Computed values

PBE0-D3(BJ)/SMD//B3LYP-D4 predicts that Si–N bond rupture upon HF attack on the silicon nitride model compound Si(NH2)2(OH)-N(SiH3)2 in aqueous media (3 extra explicit H2O, [etchant] = 1 M, associative pathway) (remark: this method missed its lab check) has an Int3 adduct free energy vs. free reactants (25 °C) of -57.1 kJ/mol, a Gibbs free energy change from the separated reactants to the fourth intermediate (an adduct) at 25 °C of 8.2 kJ/mol, a relative Gibbs energy of TS5 (H transfer, 25 °C, separated reactants = 0) of 11.4 kJ/mol, a ΔG(INT5, adduct) at 25 °C relative to separated reactants of 6.9 kJ/mol, a free energy of the sixth transition state (Si-N bond breaking) relative to the isolated reactants at 25 °C of 12.2 kJ/mol and a ΔG of the product complex vs. separated reactants (25 °C) of -62.3 kJ/mol.